First-principles data

[PBEsol on HSE06 geometries] α-quartz SiO2 [P3221], C on O's site next to interstitial Na, charge 0, spin 1/2, about C1 symmetry, nucleus: O with 2 Si at 1.60 Å, 2.79 Å from the atom with the most spin: isotropic ¹⁷O hyperfine constant A_iso = -3.62 MHz, axial component of the ¹⁷O hyperfine tensor, (A∥ − A_iso)/2 = -4.01 MHz, ¹⁷O NQCC = -5.41 MHz, Voronoi spin population of the atom = 0.024 electrons